First-principles data

Compound & Case & Theory & Remark & Energy to split into adsorbed clusters of 2 and 2 atoms [eV] \\
\hline
Cu ad-cluster of 4 atoms on Si(110) with full H termination, one H to each top Si atom & most stable structure located, not reacted with the substrate & HSE06+D3(BJ)//r2SCAN+rVV10 & the same calculation in r2SCAN+rVV10 missed its lab check; includes a change of depth between the clusters; rests on an intact structure that is metastable against reacting with the surface & 1.53 \\
4-atom Sn cluster on TiN(111) terminated by a complete NH layer at the positions of the next N layer & most stable structure located, not reacted with the substrate & DFT (PBEsol) & the same calculation in r2SCAN+rVV10 missed its lab check; includes a change of depth between the clusters; an idealized termination & 0.60 \\